- molybdenum impurity at the CSL Σ3 (112)[1-10] symmetric tilt boundary in face-centred cubic rhodium, on a Rh site at a distance of 3.6 Å from the grain boundary plane, 1 solute atom per 0.71 nm² of boundary: r²SCAN (remark: this method missed its lab check) E<sub>seg</sub> vs. substitutional solute in bulk Rh (E<sub>seg</sub> < 0: segregation favored) 0.10 eV
- Cl at the Rh(111)/TiN(111) coincidence interface with N-terminated TiN, on the most open Rh position, 1 solute per 1.00 nm², 16:13 surface-cell ratio, 13.9° in-plane rotation, TiN under -0.4% and -0.4% strain: r²SCAN (remark: not checked against measurements; an idealized interface, with no sites tried inside the TiN) E<sub>seg</sub> vs. substitutional solute in bulk Rh (E<sub>seg</sub> < 0: segregation favored) -0.31 eV
- Co segregant at the coincidence interface between Rh(111) and β-Si<sub>3</sub>N<sub>4</sub>(0001), 1 solute per 1.56 nm², 25:3 surface unit cell match, twist angle 30°, Si<sub>3</sub>N<sub>4</sub> strain 2% and 2%: r²SCAN (remark: not checked against measurements; an idealized interface, with no sites tried inside the Si3N4) solute segregation energy to the lowest-energy site from a substitutional site in bulk Rh (negative if bound) -0.33 eV
- Cu at the coincidence interface of Rh(111) with O-terminated α-quartz SiO2(0001), one solute atom per 0.81 nm², matched at 13:4 surface cells, rotated by 13.9°, SiO2 strained by -1.5% and -1.5%: r²SCAN (remark: not checked against measurements; an idealized interface, with no sites tried inside the SiO2) solute segregation energy to the lowest-energy site from a substitutional site in bulk Rh (negative if bound) -0.55 eV
- W at the coincidence interface of Rh(111) with Si-terminated 3C-SiC(111), substituting on the most compressed Rh site, one solute atom per 0.75 nm², matched at 4:3 surface cells, rotated by 30°, SiC strained by 0.7% and 0.7%: r²SCAN (remark: not checked against measurements; an idealized interface, with no sites tried inside the SiC) E<sub>seg</sub> vs. substitutional solute in bulk Rh (E<sub>seg</sub> < 0: segregation favored) -0.01 eV
- Ta at the Rh(111)/α-Al<sub>2</sub>O<sub>3</sub>(0001) coincidence interface with Al-terminated α-Al<sub>2</sub>O<sub>3</sub>, Rh-site substitutional solute 3.2 Å off the interface plane, 1 solute per 0.75 nm², 3:1 surface-cell ratio, 30° in-plane rotation, Al<sub>2</sub>O<sub>3</sub> under -2.2% and -2.2% strain: r²SCAN (remark: not checked against measurements; an idealized interface, with no sites tried inside the Al2O3; the cell's two interfaces act on each other across the thin layer; the host has moments that may be an artifact) E<sub>seg</sub> vs. substitutional solute in bulk Rh (E<sub>seg</sub> < 0: segregation favored) -0.36 eV